First-principles data

hexagonal Ti₄SnSiN₂ [P-6m2] was studied in optPBE-vdW, where its density of states within about 0.4 eV of the Fermi level equals 0.591 states/eV per atom.

Within r²SCAN, rhombohedral AgCu₃(11-20) [R-3m] (slab thickness = 5.3 Å) is found to have a surface energy of 1.38 J/m2.